Calculated properties

[r2SCAN+rVV10] At6VZr in P-31m, No. 162: absolute value of the nuclear quadrupole coupling constant of vanadium = 0.595 MHz, highest-frequency V NQR line = 0.127 MHz, V_zz at the At nucleus = -56.6 ×10²¹ V/m², asymmetry parameter η of the At EFG tensor = 0.60
[r2SCAN] Ni2TiZr in P21/m, No. 11: absolute value of the nuclear quadrupole coupling constant of titanium = 8.56 MHz, highest-frequency Ti NQR line = 1.81 MHz
[r2SCAN+rVV10] BBiY3 in Cmmm, No. 65: absolute value of the nuclear quadrupole coupling constant of bismuth = 66.4 MHz, highest-frequency Bi NQR line = 11.0 MHz
[r2SCAN] MnPuRuSi2 in I-4m2, No. 119: absolute value of the nuclear quadrupole coupling constant of ruthenium = 24.6 MHz, highest-frequency Ru NQR line = 7.34 MHz, V_zz at the Si nucleus = 2.15 ×10²¹ V/m², asymmetry parameter η of the Si EFG tensor = 0.10
[r2SCAN] V4ReRu in P4/mmm: absolute value of the nuclear quadrupole coupling constant of ruthenium = 39.5 MHz, highest-frequency Ru NQR line = 11.8 MHz
[r2SCAN+U] HO6Ti2V in P21/c, No. 14: absolute value of the nuclear quadrupole coupling constant of hydrogen = 0.258 MHz, highest-frequency H NQR line = 0.195 MHz
[r2SCAN] RuSc10Zn3 in P63/mmc, No. 194: absolute value of the nuclear quadrupole coupling constant of zinc = 7.95 MHz, highest-frequency Zn NQR line = 2.32 MHz
[r2SCAN+rVV10] Au2CuRbS2 in C2/m, No. 12: absolute value of the nuclear quadrupole coupling constant of copper = 39.3 MHz, highest-frequency Cu NQR line = 19.7 MHz, V_zz at the S nucleus = -6.31 ×10²¹ V/m², asymmetry parameter η of the S EFG tensor = 0.18, absolute value of the nuclear quadrupole coupling constant of sulfur = 10.6 MHz, highest-frequency S NQR line = 5.33 MHz
[r2SCAN] F6NaPdRb in P312, No. 149: absolute value of the nuclear quadrupole coupling constant of sodium = 2.08 MHz, highest-frequency Na NQR line = 1.04 MHz, V_zz at the F nucleus = 21.5 ×10²¹ V/m², asymmetry parameter η of the F EFG tensor = 0.07
[r2SCAN] Nb6RuV in I4/mmm, No. 139: absolute value of the nuclear quadrupole coupling constant of ruthenium = 8.28 MHz, highest-frequency Ru NQR line = 2.48 MHz
[r2SCAN] RbIn3Cr2O8(OH)6 in R-3m: absolute value of the nuclear quadrupole coupling constant of indium = 171 MHz, highest-frequency In NQR line = 28.3 MHz, V_zz at the Cr nucleus = -1.21 ×10²¹ V/m², asymmetry parameter η of the Cr EFG tensor = 0.00, absolute value of the nuclear quadrupole coupling constant of chromium = 4.37 MHz, highest-frequency Cr NQR line = 2.19 MHz
[r2SCAN+U] SrMoF7 in P21: absolute value of the nuclear quadrupole coupling constant of molybdenum = 9.87 MHz, highest-frequency Mo NQR line = 2.78 MHz
[r2SCAN] CuPdYZn in R3m, No. 160: absolute value of the nuclear quadrupole coupling constant of zinc = 21.1 MHz, highest-frequency Zn NQR line = 6.32 MHz
[r2SCAN+rVV10] Br6CaCsY in P-31c, No. 163: absolute value of the nuclear quadrupole coupling constant of calcium = 0.022 MHz, highest-frequency Ca NQR line = 0.005 MHz, V_zz at the Y nucleus = -0.96 ×10²¹ V/m², asymmetry parameter η of the Y EFG tensor = 0.00, V_zz at the Br nucleus = -6.75 ×10²¹ V/m², asymmetry parameter η of the Br EFG tensor = 0.99
[r2SCAN] InSr2Zn in P4/mmm, No. 123: absolute value of the nuclear quadrupole coupling constant of zinc = 4.85 MHz, highest-frequency Zn NQR line = 1.46 MHz, V_zz at the In nucleus = -9.62 ×10²¹ V/m², asymmetry parameter η of the In EFG tensor = 0.00, absolute value of the nuclear quadrupole coupling constant of indium = 180 MHz, highest-frequency In NQR line = 29.9 MHz
[r2SCAN+rVV10] As2GdTh in R-3m, No. 166: absolute value of the nuclear quadrupole coupling constant of thorium = 175 MHz, highest-frequency Th NQR line = 52.5 MHz, V_zz at the As nucleus = 0.38 ×10²¹ V/m², asymmetry parameter η of the As EFG tensor = 0.03, absolute value of the nuclear quadrupole coupling constant of arsenic = 2.87 MHz, highest-frequency As NQR line = 1.43 MHz
[r2SCAN+U] Cs2F12V3Zn in R-3m, No. 166: absolute value of the nuclear quadrupole coupling constant of zinc = 3.12 MHz, highest-frequency Zn NQR line = 0.937 MHz, V_zz at the V nucleus = -4.79 ×10²¹ V/m², asymmetry parameter η of the V EFG tensor = 0.10, absolute value of the nuclear quadrupole coupling constant of vanadium = 6.02 MHz, highest-frequency V NQR line = 1.29 MHz
[r2SCAN+rVV10] RbMnUSe3 in Cmcm: absolute value of the nuclear quadrupole coupling constant of manganese = 33.9 MHz, highest-frequency Mn NQR line = 10.1 MHz
[r2SCAN+U] F6K2MnSr in P21/c, No. 14: absolute value of the nuclear quadrupole coupling constant of strontium = 9.94 MHz, highest-frequency Sr NQR line = 1.64 MHz, V_zz at the Mn nucleus = 0.48 ×10²¹ V/m², asymmetry parameter η of the Mn EFG tensor = 0.56, absolute value of the nuclear quadrupole coupling constant of manganese = 3.85 MHz, highest-frequency Mn NQR line = 1.10 MHz
[r2SCAN+rVV10] LuOCl (lutetium oxychloride) in R-3m, No. 166: absolute value of the nuclear quadrupole coupling constant of oxygen = 1.01 MHz, highest-frequency O NQR line = 0.303 MHz, V_zz at the Cl nucleus = 0.69 ×10²¹ V/m², asymmetry parameter η of the Cl EFG tensor = 0.00, absolute value of the nuclear quadrupole coupling constant of chlorine = 1.36 MHz, highest-frequency Cl NQR line = 0.679 MHz
[r2SCAN] F6KNbRb in P-31c, No. 163: absolute value of the nuclear quadrupole coupling constant of potassium = 3.27 MHz, highest-frequency K NQR line = 1.63 MHz, V_zz at the Nb nucleus = -9.77 ×10²¹ V/m², asymmetry parameter η of the Nb EFG tensor = 0.00, absolute value of the nuclear quadrupole coupling constant of niobium = 75.6 MHz, highest-frequency Nb NQR line = 12.6 MHz
[r2SCAN] Mn2CuAl3 in P4/mmm: absolute value of the nuclear quadrupole coupling constant of copper = 5.14 MHz, highest-frequency Cu NQR line = 2.57 MHz
[r2SCAN] CuGa2Rh4Y in P4/mmm, No. 123: absolute value of the nuclear quadrupole coupling constant of copper = 5.66 MHz, highest-frequency Cu NQR line = 2.83 MHz
[r2SCAN] AlKP in C2/m, No. 12: absolute value of the nuclear quadrupole coupling constant of aluminum = 4.93 MHz, highest-frequency Al NQR line = 1.40 MHz, V_zz at the P nucleus = -1.78 ×10²¹ V/m², asymmetry parameter η of the P EFG tensor = 0.05
[r2SCAN] Na2SrGeS4 in R3c: absolute value of the nuclear quadrupole coupling constant of germanium = 8.84 MHz, highest-frequency Ge NQR line = 1.46 MHz
[r2SCAN+rVV10] Cl6MgRb4 in R-3c, No. 167: absolute value of the nuclear quadrupole coupling constant of chlorine = 8.79 MHz, highest-frequency Cl NQR line = 4.44 MHz
[r2SCAN] NiRu2Sc3 in Cmmm, No. 65: absolute value of the nuclear quadrupole coupling constant of ruthenium = 23.2 MHz, highest-frequency Ru NQR line = 6.69 MHz
[r2SCAN] La2Pd2RhScSn3 in Amm2, No. 38: absolute value of the nuclear quadrupole coupling constant of scandium = 3.95 MHz, highest-frequency Sc NQR line = 0.844 MHz, V_zz at the Rh nucleus = -2.74 ×10²¹ V/m², asymmetry parameter η of the Rh EFG tensor = 0.77, V_zz at the Pd nucleus = 16.9 ×10²¹ V/m², asymmetry parameter η of the Pd EFG tensor = 0.14
[r2SCAN] Hf3ZrNi2 in Cmcm: absolute value of the nuclear quadrupole coupling constant of nickel = 4.56 MHz, highest-frequency Ni NQR line = 2.30 MHz
[r2SCAN] SrCaGa in C2/m: absolute value of the nuclear quadrupole coupling constant of calcium = 1.23 MHz, highest-frequency Ca NQR line = 0.264 MHz, V_zz at the Ga nucleus = -1.72 ×10²¹ V/m², asymmetry parameter η of the Ga EFG tensor = 0.98, absolute value of the nuclear quadrupole coupling constant of gallium = 7.09 MHz, highest-frequency Ga NQR line = 4.07 MHz
[r2SCAN+rVV10] Ag2AsBaSb in P4/nmm, No. 129: absolute value of the nuclear quadrupole coupling constant of antimony = 50.0 MHz, highest-frequency Sb NQR line = 15.0 MHz, V_zz at the As nucleus = -19.2 ×10²¹ V/m², asymmetry parameter η of the As EFG tensor = 0.00, absolute value of the nuclear quadrupole coupling constant of arsenic = 144 MHz, highest-frequency As NQR line = 72.2 MHz
[r2SCAN] Al3Pd2RhZr3 in P-62m, No. 189: absolute value of the nuclear quadrupole coupling constant of aluminum = 0.364 MHz, highest-frequency Al NQR line = 0.099 MHz